Compound; Symmetry; System; Theory; Remark; Result
tetragonal RuNiAl₂; P4/mmm, #123; (110)-oriented surface, thickness t = 10.5 Å; WC; -; density of states within about 0.2 eV of the Fermi level 0.556 states/eV per atom
tetragonal AgCoAl; I4mm, #107; (100)-oriented surface, thickness t = 8.7 Å; DFT (PBEsol); -; density of states within about 0.2 eV of the Fermi level 0.910 states/eV per atom
L10 NiCu; -; -; DFT (PBEsol); doubtful; density of states within about 0.2 eV of the Fermi level 1.141 states/eV per atom
PdPtGeSi; Pmn21; (100) surface, 5.4 Å film; DFT (PBE); -; density of states within about 0.2 eV of the Fermi level 0.451 states/eV per atom
PtGe2; Pnnm; (001) surface, 7.3 Å film; rev-vdW-DF2; doubtful; density of states within about 0.2 eV of the Fermi level 0.497 states/eV per atom
orthorhombic Pt₂InAs; Pmn2₁, #31; (100)-oriented surface, thickness t = 5.5 Å; DFT (PBE); -; density of states within about 0.2 eV of the Fermi level 0.508 states/eV per atom
cubic BeFeNiSi; F4̄3m, #216; -; WC; -; "density of states within about 0.2 eV of the Fermi level 0.489 states/eV per atom; mean Fermi velocity 2.943 10⁵ m/s"
cubic PbGe; F4̄3m, #216; -; PBE+D3(BJ); -; "density of states within about 0.2 eV of the Fermi level 0.197 states/eV per atom; mean Fermi velocity 7.911 10⁵ m/s"
CaAg; -; (001) thin film, with a thickness of about 14 Å; DFT (PBEsol); -; density of states within about 0.2 eV of the Fermi level 0.623 states/eV per atom
L12 PdAu₃; Pm3̄m, #221; -; DFT (PBE); doubtful; "density of states within about 0.2 eV of the Fermi level 0.308 states/eV per atom; mean Fermi velocity 8.550 10⁵ m/s"
alpha-Sr2CrO4; I4/mmm; (001) surface, 6.4 Å film; DFT (PBEsol); -; "density of states within about 0.2 eV of the Fermi level 0.450 states/eV per atom; spin polarisation near the Fermi level 96.85 %; largest spin moment on one atom 1.759 μB"
TaTiSi₂; -; (100) thin film, about 10 Å thick, orientation given in the ordered crystal's axes, with tungsten in place of the outermost titanium; PBE+rVV10L; doubtful; density of states within about 0.2 eV of the Fermi level 0.715 states/eV per atom
orthorhombic PtNiGe₂; Pmc2₁, #26; (110)-oriented surface, thickness t = 12.4 Å; r2SCAN meta-GGA; -; density of states within about 0.2 eV of the Fermi level 0.305 states/eV per atom
B2 LiHg; -; (110)-oriented surface, thickness t = 11.5 Å; r²SCAN+SOC; -; density of states within about 0.2 eV of the Fermi level 0.372 states/eV per atom
hcp Ru; P63/mmc; -; LDA (VWN); -; density of states within about 0.2 eV of the Fermi level 0.791 states/eV per atom
hcp Pd; P63/mmc; (10-10) surface, 14.1 Å film; revPBE; -; density of states within about 0.2 eV of the Fermi level 2.055 states/eV per atom
MgPd; -; (110) thin film, with a thickness of about 9 Å; DFT-LDA; doubtful; density of states within about 0.2 eV of the Fermi level 0.426 states/eV per atom
Cu; Fm-3m; (111) surface, 10.3 Å film; LDA (VWN); -; density of states within about 0.2 eV of the Fermi level 0.313 states/eV per atom
monoclinic TiIrSi₂; P2₁/m, #11; (001)-oriented surface, thickness t = 6.0 Å; WC; -; density of states within about 0.2 eV of the Fermi level 0.837 states/eV per atom
TaWMo; -; (100) thin film, about 8 Å thick, orientation given in the ordered crystal's axes, with rhenium in place of the outermost molybdenum; DFT-LDA; -; density of states within about 0.2 eV of the Fermi level 0.993 states/eV per atom
CaNiGeH; P4/nmm; (100) surface, 5.9 Å film; DFT (PBEsol); -; density of states within about 0.2 eV of the Fermi level 0.218 states/eV per atom
HfWNi4; C2/m; (100) surface, 15.6 Å film; DFT (PBEsol); -; density of states within about 0.2 eV of the Fermi level 0.635 states/eV per atom
monoclinic YCBr; C2/m, #12; -; vdW-DF-cx; -; density of states within about 0.2 eV of the Fermi level 0.269 states/eV per atom
InGaP2; R-3m; (11-20) surface, 5.6 Å film; DFT-LDA; -; density of states within about 0.2 eV of the Fermi level 0.705 states/eV per atom